Compound & Case & Theory & Remark & Result \\
\hline
gaseous TaF5(AsH3) & name: (arsine)pentafluorotantalum & G0W0@ωB97X-D3(BJ)//ωB97X-D3(BJ) & not checked against measurements & ionization energy of occupied level 7, counted from the highest, degenerate levels grouped 16.7 eV; ionization energy of occupied level 8, counted from the highest, degenerate levels grouped 16.9 eV; ionization energy of occupied level 9, counted from the highest, degenerate levels grouped 17.3 eV; ionization energy of occupied level 10, counted from the highest, degenerate levels grouped 22.4 eV; ionization energy of occupied level 11, counted from the highest, degenerate levels grouped 35.8 eV; ionization energy of occupied level 12, counted from the highest, degenerate levels grouped 36.7 eV \\
gaseous GeH3(OH) & name: hydroxygermane & G0W0@ωB97X-D3(BJ)//ωB97X-D3(BJ) & not checked against measurements & ionization energy of occupied level 7, counted from the highest, degenerate levels grouped 30.8 eV \\
gaseous ZrCl4(PH3) & name: tetrachloro(phosphine)zirconium & G0W0@ωB97X-D3(BJ)//ωB97X-D3(BJ) & not checked against measurements & ionization energy of occupied level 7, counted from the highest, degenerate levels grouped 13.7 eV; ionization energy of occupied level 8, counted from the highest, degenerate levels grouped 15.3 eV; ionization energy of occupied level 9, counted from the highest, degenerate levels grouped 22.3 eV; ionization energy of occupied level 10, counted from the highest, degenerate levels grouped 24.2 eV; ionization energy of occupied level 11, counted from the highest, degenerate levels grouped 24.6 eV; ionization energy of occupied level 12, counted from the highest, degenerate levels grouped 38.6 eV \\
gaseous c-C5H10 & name: cyclopentane & G0W0@ωB97X-D3(BJ)//ωB97X-D3(BJ) & - & ionization energy of occupied level 7, counted from the highest, degenerate levels grouped 18.9 eV \\
gaseous S(OH)(OtBu) & name: (tert-butoxo)(hydroxo)sulfur & G0W0@ωB97X-D3(BJ)//ωB97X-D3(BJ) & - & ionization energy of occupied level 7, counted from the highest, degenerate levels grouped 13.9 eV; ionization energy of occupied level 8, counted from the highest, degenerate levels grouped 14.7 eV; ionization energy of occupied level 9, counted from the highest, degenerate levels grouped 14.8 eV; ionization energy of occupied level 10, counted from the highest, degenerate levels grouped 15.9 eV; ionization energy of occupied level 11, counted from the highest, degenerate levels grouped 17.3 eV; ionization energy of occupied level 12, counted from the highest, degenerate levels grouped 19.0 eV \\
gaseous CCl2 & name: dichloromethylene & G0W0@ωB97X-D3(BJ)//ωB97X-D3(BJ) & not checked against measurements & ionization energy of occupied level 7, counted from the highest, degenerate levels grouped 26.2 eV; ionization energy of occupied level 8, counted from the highest, degenerate levels grouped 28.7 eV \\
gaseous WOBr & name: bromooxotungsten & G0W0@ωB97X-D3(BJ)//ωB97X-D3(BJ) & not checked against measurements & ionization energy of occupied level 7, counted from the highest, degenerate levels grouped 12.0 eV; ionization energy of occupied level 8, counted from the highest, degenerate levels grouped 12.3 eV; ionization energy of occupied level 9, counted from the highest, degenerate levels grouped 13.4 eV; ionization energy of occupied level 10, counted from the highest, degenerate levels grouped 13.9 eV; ionization energy of occupied level 11, counted from the highest, degenerate levels grouped 14.2 eV; ionization energy of occupied level 12, counted from the highest, degenerate levels grouped 23.9 eV \\
gaseous MoO(OEt) & name: ethoxooxomolybdenum & G0W0@ωB97X-D3(BJ)//ωB97X-D3(BJ) & not checked against measurements & ionization energy of occupied level 7, counted from the highest, degenerate levels grouped 11.9 eV; ionization energy of occupied level 8, counted from the highest, degenerate levels grouped 12.3 eV; ionization energy of occupied level 9, counted from the highest, degenerate levels grouped 12.6 eV; ionization energy of occupied level 10, counted from the highest, degenerate levels grouped 12.7 eV; ionization energy of occupied level 11, counted from the highest, degenerate levels grouped 12.9 eV; ionization energy of occupied level 12, counted from the highest, degenerate levels grouped 13.9 eV \\